3R-GaSe, Se-site F, Wyck. 3a, frac. coords. 0 0 0.29 / r2SCAN+rVV10 with HSE06 band edges / unpaired electron count at charge +1: 0.00 / unpaired electron count at charge 0: 1 / unpaired electron count at charge -1: 0.00
ZnO, Zn-site Na / r2SCAN with HSE06 band edges (remark: further charges may be stable) / unpaired electron count at charge 0: 1 / unpaired electron count at charge -1: 0.00
C19H9F6O3P (R-3c), H vacancy, site 18e at 0.41 0 0.25 / r2SCAN+rVV10 with HSE06 band edges (remark: further charges may be stable) / unpaired electron count at charge 0: 1
Zn2TaN3 (No. 36), Ta-site W / r2SCAN with HSE06 band edges / unpaired electron count at charge +1: 0.00 / unpaired electron count at charge 0: 1 / unpaired electron count at charge -1: 0.00
NaErO2 (No. 15), vacancy on the Na sublattice, on the 4e position, fractional coordinates 0, 0.06, 0.25 / r2SCAN with HSE06 band edges (remark: further charges may be stable) / unpaired electron count at charge 0: 1 / unpaired electron count at charge -1: 0.00
LaB3O6 (C2/c), interstitial O / r2SCAN with HSE06 band edges (remark: further charges may be stable) / unpaired electron count at charge 0: 0.00 / unpaired electron count at charge -1: 1 / unpaired electron count at charge -2: 0.00
Ag2BeSiSe4 (No. 82), Si-on-Se antisite / r2SCAN with HSE06 band edges (remark: further charges may be stable) / unpaired electron count at charge +1: 1 / unpaired electron count at charge 0: 0.00 / unpaired electron count at charge -1: 1 / unpaired electron count at charge -2: 0.00
CuAl3As2Se2 (No. 115), vacancy on the As sublattice / r2SCAN with HSE06 band edges (remark: further charges may be stable) / unpaired electron count at charge +1: 0.00 / unpaired electron count at charge -1: 0.00 / unpaired electron count at charge -2: 1